| Crystal | Symmetry | Method | Result |
|---|---|---|---|
| GaAl2N3 | Cm | r²SCAN | high-frequency relative permittivity 4.56; lowest zone-center optical phonon frequency 164 cm-1; top of the phonon spectrum at Γ with the LO–TO correction applied 871 cm-1; mean polar phonon frequency 614 cm-1 |
| Zn2TeS | I-42d | r2SCAN+rVV10 | V/N 23.4 Å^3/atom |